DFT results

DFT-r2SCAN predicts that Sc4MgRu3 (space group P4/mmm) has a real part ε1 of the complex permittivity for 633 nm light of 1.5 and an imaginary relative permittivity (2nk) at 633 nm of 16. DFT-r2SCAN gives Ti₃PdC₂ (titanium palladium carbide) (space group P6₃/mmc) a real part ε1 of the complex permittivity for 633 nm light of 2.5 and an imaginary relative permittivity (2nk) at 633 nm of 23. DFT-r2SCAN predicts that LaScGa₆ intermetallic (space group P4/mmm) has a real part ε1 of the complex permittivity for 633 nm light of -17 and an imaginary relative permittivity (2nk) at 633 nm of 33. DFT-r2SCAN predicts that PdGeTe (space group Pca21) has a real part ε1 of the complex permittivity for 633 nm light of 6.1 and an imaginary relative permittivity (2nk) at 633 nm of 32. DFT-r2SCAN predicts that PdAgAuIn intermetallic (space group F4̄3m) has a real part ε1 of the complex permittivity for 633 nm light of -9.6 and an imaginary relative permittivity (2nk) at 633 nm of 2.0. DFT-r2SCAN predicts that La₃Ge₇ (lanthanum germanide) (space group Cmmm) has a real part ε1 of the complex permittivity for 633 nm light of -5.8 and an imaginary relative permittivity (2nk) at 633 nm of 18. DFT-r2SCAN gives Rh₂CuZn₈ intermetallic (space group Immm) a real part ε1 of the complex permittivity for 633 nm light of -9.7 and an imaginary relative permittivity (2nk) at 633 nm of 15. DFT-r2SCAN predicts that YSc2SnB (space group P4/mmm) has a real part ε1 of the complex permittivity for 633 nm light of 8.7 and an imaginary relative permittivity (2nk) at 633 nm of 17.